{"compound": "LuKO2", "space_group": "R3m", "method": "DFT (r2SCAN)", "formation energy [eV per atom]": -3.01}
{"compound": "Ag2CdGeTe2Se2", "space_group": "C2", "method": "PET-OMAD-S (machine-learned potential)", "formation energy [eV per atom]": -0.17}
{"compound": "MoZr2", "space_group": "P-3m1", "method": "SevenNet-l3i5 (machine-learned potential)", "formation energy [eV per atom]": 0.05}
{"compound": "Tl2Li2STe3", "space_group": "C2", "method": "hybrid DFT (HSE06)", "formation energy [eV per atom]": -0.59}
{"compound": "V2HfCN2", "space_group": "I4mm", "method": "DFT (r2SCAN)", "formation energy [eV per atom]": -1.18}
{"compound": "CuHfY", "space_group": "P4/nmm", "method": "MACE-MPA-0 (machine-learned potential)", "formation energy [eV per atom]": -0.10}
{"compound": "chromium dinitride (CrN2)", "space_group": "P6_3/mmc", "method": "DFT (r2SCAN)", "formation energy [eV per atom]": -0.35}
{"compound": "InAl2Y3N6", "space_group": "C2/m", "method": "TM", "formation energy [eV per atom]": -1.09}
{"compound": "LaAuO2", "space_group": "P6_3/mmc", "method": "DFT-PBEsol", "formation energy [eV per atom]": -1.74}
{"compound": "Cu2Sn2As3Sb", "space_group": "C2", "method": "BEEF-vdW", "formation energy [eV per atom]": 0.02}
{"compound": "ReTi2Hf", "space_group": "Immm", "method": "hybrid DFT (HSE06)", "formation energy [eV per atom]": -0.30}
{"compound": "PdRb2F2Cl2", "space_group": "Pmm2", "method": "AM05", "remark": "doubtful: it includes the strain energy of another functional's geometry", "formation energy [eV per atom]": -1.72}
{"compound": "In2CdSc3La3Mg3", "space_group": "Imm2", "method": "DFT-PBEsol", "formation energy [eV per atom]": -0.26}
{"compound": "Cd2SSe", "space_group": "I4_1/amd", "method": "DFT-PBEsol", "formation energy [eV per atom]": -0.51}
{"compound": "Mo4TiTa", "space_group": "P-3m1", "method": "DFT (r2SCAN)", "formation energy [eV per atom]": -0.11}
{"compound": "Al2CuRu", "space_group": "Cmmm", "method": "GAM", "formation energy [eV per atom]": -0.50}
{"compound": "Pt4S3Se2Te3", "space_group": "P3m1", "method": "rev-vdW-DF2", "formation energy [eV per atom]": 0.01}
{"compound": "SnCoMg2", "space_group": "P6_3/mmc", "method": "MACE-MPA-0 (machine-learned potential)", "formation energy [eV per atom]": -0.12}
{"compound": "Zr4Si4Se3S", "space_group": "I4mm", "method": "SCAN+rVV10", "formation energy [eV per atom]": -1.23}
{"compound": "Ti3TaNb2Mn3Ru3", "space_group": "Cmm2", "method": "r²SCAN+rVV10", "remark": "doubtful: it includes the strain energy of another functional's geometry", "formation energy [eV per atom]": -0.39}
{"compound": "Sn2La4Ca2AsN", "space_group": "I4/mmm", "method": "DFT-PBEsol", "formation energy [eV per atom]": -0.88}
{"compound": "In2SrSe4", "space_group": "I422", "method": "BEEF-vdW", "formation energy [eV per atom]": -0.98}
{"compound": "AlGaIn2N4", "space_group": "Pm", "method": "DFT (r2SCAN)", "formation energy [eV per atom]": -0.51}
{"compound": "CrRbSe2", "space_group": "I-4m2", "method": "SevenNet-0 (machine-learned potential)", "remark": "doubtful: it relaxed to a cell whose proportions differ from the given one's by over 8%", "formation energy [eV per atom]": -0.72}